{"formula": "hcp cadmium (10-10)", "sg": "No. 194", "case": "15.2 Å film", "experiment": "Cd (phase not stated): mean surface energy = 0.67 J/m² (573 K)", "xc": "DFT-PBEsol", "surface energy per unit area [J/m^2]": 0.52}
{"formula": "tetragonal potassium bifluoride (100)", "case": "10.9 Å film", "xc": "DFT-PBE", "remark": "doubtful: it includes the strain energy of another functional's geometry", "surface energy per unit area [J/m^2]": 0.27}
{"formula": "AlScN2 (11-20)", "sg": "No. 156", "case": "5.0 Å film", "xc": "DFT-r2SCAN", "surface energy per unit area [J/m^2]": 1.73}
{"formula": "PtCoGeSi", "sg": "P4mm", "case": "(110) surface, 7.0 Å film", "xc": "DFT-PBEsol", "surface energy per unit area [J/m^2]": 1.01}
{"formula": "SnSi3C2Ge2 (11-20)", "sg": "No. 156", "case": "5.5 Å film", "xc": "PET-OMat-S (machine-learned potential)", "surface energy per unit area [J/m^2]": 0.84}
{"formula": "MoTaCN (11-20)", "sg": "No. 187", "case": "7.3 Å film", "xc": "DFT-r2SCAN", "surface energy per unit area [J/m^2]": 2.69}
{"formula": "CdSb", "sg": "Pbca", "case": "(010) surface, 8.2 Å film", "xc": "DFT-r2SCAN", "remark": "doubtful: it includes the strain energy of another functional's geometry", "surface energy per unit area [J/m^2]": 0.41}
{"formula": "FeNi (001)", "sg": "No. 51", "case": "4.3 Å film", "xc": "EAM (force field)", "surface energy per unit area [J/m^2]": 1.57}
{"formula": "FeB-type TiSi", "sg": "Pnma", "case": "(100) surface, 9.7 Å film", "xc": "DFT-PBE", "remark": "doubtful: it includes the strain energy of another functional's geometry", "surface energy per unit area [J/m^2]": 2.38}
{"formula": "AlGaLa2O6 (100)", "sg": "No. 87", "case": "10.8 Å film", "xc": "revPBE+D3(BJ)", "remark": "doubtful: it includes the strain energy of another functional's geometry", "surface energy per unit area [J/m^2]": 1.66}
{"formula": "rock-salt ScBi", "sg": "Fm-3m", "case": "(001) surface, 8.9 Å film", "xc": "BLYP", "surface energy per unit area [J/m^2]": 0.34}
{"formula": "GeSiO4 (001)", "sg": "No. 4", "case": "7.0 Å film", "xc": "PBE+D3(BJ)", "remark": "doubtful: it includes the strain energy of another functional's geometry", "surface energy per unit area [J/m^2]": 1.58}
{"formula": "Pb6SSe5 (010)", "sg": "No. 12", "case": "13.1 Å film", "xc": "DFT-PBE", "surface energy per unit area [J/m^2]": 0.27}
{"formula": "lanthanum diantimonide (110)", "sg": "No. 64", "case": "4.4 Å film", "xc": "DFT-PBEsol", "surface energy per unit area [J/m^2]": 0.56}
{"formula": "SnMg3 (111)", "sg": "No. 221", "case": "10.3 Å film", "xc": "revPBE+D3(BJ)", "remark": "doubtful: it includes the strain energy of another functional's geometry", "surface energy per unit area [J/m^2]": 0.92}
{"formula": "CoNiSi4", "sg": "R-3m", "case": "(11-20) surface, 5.7 Å film", "xc": "DFT-PBE", "surface energy per unit area [J/m^2]": 1.57}
{"formula": "ScTaFe2", "sg": "Fm-3m", "case": "(110) surface, 6.4 Å film", "xc": "PET-OMat-S (machine-learned potential)", "surface energy per unit area [J/m^2]": 2.15}
{"formula": "alpha-scandium (0001)", "case": "20.3 Å film", "xc": "PET-OMat-S (machine-learned potential)", "surface energy per unit area [J/m^2]": 1.07}
{"formula": "IrMo (11-20)", "sg": "No. 187", "case": "5.5 Å film", "xc": "PW91", "remark": "doubtful: it includes the strain energy of another functional's geometry", "surface energy per unit area [J/m^2]": 3.13}
{"formula": "chalcopyrite copper indium diselenide (110)", "sg": "No. 122", "case": "10.2 Å film", "xc": "revPBE+D3", "remark": "doubtful: it includes the strain energy of another functional's geometry", "surface energy per unit area [J/m^2]": 0.65}
{"formula": "ZrGeTe4 (110)", "sg": "No. 36", "case": "7.7 Å film", "xc": "DFT-PBE", "surface energy per unit area [J/m^2]": 0.49}
{"formula": "alpha-thallium (11-20)", "case": "5.2 Å film", "experiment": "Tl (phase not stated): mean surface energy = 0.562 J/m² (545 K, in vacuum or argon)", "xc": "WC", "remark": "doubtful: it includes the strain energy of another functional's geometry", "surface energy per unit area [J/m^2]": 0.41}
{"formula": "AlB2-type vanadium diboride (11-20)", "sg": "No. 191", "case": "4.5 Å film", "xc": "MACE-MPA-0 (machine-learned potential)", "surface energy per unit area [J/m^2]": 2.99}
{"formula": "GaW4S8 (001)", "sg": "No. 216", "case": "4.9 Å film", "xc": "revPBE", "remark": "doubtful: it includes the strain energy of another functional's geometry", "surface energy per unit area [J/m^2]": 0.38}